Calculated properties

r²SCAN+rVV10 predicts that initially bare Cu2O(111), after adsorbing 2.4 HBr per nm² (1.24 nm² cell) (remark: a rebuilt layer, which a real surface needn't reach; from a provisional projection) has a mean ICOHP of the intact back bonds to Cu, O before the modification (surface Cu bonded to 1 Br of the added atoms) of -1.27 eV and a mean ICOHP of the intact back bonds to Cu, O after the modification (surface Cu bonded to 1 Br of the added atoms) of -1.06 eV.